DFT results

N vacancy with added H near the Si2N2O/Si(001) interface, d_int = 0.2 Å (in Si, from interface #1) by HISS (remark: one site in one model; shallow levels aren't counted; the defect moves or rebonds away from this site; includes a wider rearrangement of the stack) => single stable charge state over the full range of E_F in the Si gap 0.00 e
amorphous mixed oxide of indium, gallium and zinc in the atomic proportions 2:1:3, Zn atom (bonded to 4 O; 2.37 Å from the defect) at interstitial H (charge -1; as a hydroxyl; nearest metals Zn at 2.3 Å, Zn at 2.4 Å, Zn at 2.5 Å, Zn at 2.6 Å and In at 2.8 Å) by r2SCAN (remark: not checked against measurements; a learned potential made the glass; metals trap two of the electrons, and in HSE06 such forms are almost never as stable as charge +1; includes a lasting rearrangement of the glass; without the cell's charged background, about 0.2 eV higher per unit of positive charge; with the core hole its sign may differ) => Zn 1s binding energy shift in the initial-state approximation, relative to the Zn mean in the pristine film -0.11 eV, Zn 1s BE shift (initial state only, same atom, defective minus pristine) 0.01 eV